Simulation summary

SO2 adsorbed on bare CoSi2(111), ending in a Si-Co-Si trilayer (coverage 0.91 per nm², intact) was studied in r²SCAN+rVV10, where its shortest bond from adsorbate S to surface Co equals 2.15 Å, its shortest bond from adsorbate O to surface Si equals 1.75 Å and its largest S-O bond length change upon adsorption equals 0.197 Å.
Within vdW-DF2, ethyl thiol on an unpassivated cobalt (0001) surface (coverage 1.19 × 10¹⁴ cm⁻², molecular state) (remark: at best metastable, as a reacted form is lower in r2SCAN+rVV10) is found to have a shortest bond from adsorbate S to surface Co of 2.33 Å.